DFT results

Formula & Symmetry & System & Method & Remark & Stable dopant charge state q (the only one) [e] \\
\hline
zinc-blende indium phosphide & - & gadolinium incorporated on the indium sublattice (GdIn) & r2SCAN+rVV10 with HSE06 band edges & - & 0.00 \\
zinc-blende indium arsenide & F$\bar{4}$3m & antimony incorporated on the arsenic sublattice (SbAs) & DD-RSH-CAM & this method missed its lab check & 0.00 \\
BN (boron nitride) & F$\bar{4}$3m & gallium incorporated on the boron sublattice (GaB) & DD-RSH-CAM & - & 0.00 \\
orthorhombic lead zirconate & - & barium incorporated on the lead sublattice (BaPb), on the 4h site with 8 O neighbours at a mean 2.73 Å & r2SCAN with HSE06 band edges & - & 0.00 \\
In$_{3}$AlAs$_{4}$ & P$\bar{4}$3m & interstitial oxygen atom ($\mathrm{O_{i}}$), an ordered alloy & r2SCAN+rVV10 with HSE06 band edges & a lower state may be missing & 0.00 \\
InAl7N8 & Cm & Ga on Al's site, an ordered alloy, on the 2a site with 4 N neighbours at a mean 1.91 Å & DD-RSH-CAM & - & 0.00 \\
Si$_{2}$CN$_{4}$ (silicon carbodiimide nitride) & Aea2 & interstitial lithium atom ($\mathrm{Li_{i}}$) & r2SCAN with HSE06 band edges & a lower state may be missing; the carriers may be the host's own; a further charge may be stable & 1 \\
B4C & Cm & Si on C's site, on the 2a site with 6 B neighbours at a mean 1.74 Å & r2SCAN with HSE06 band edges & - & 0.00 \\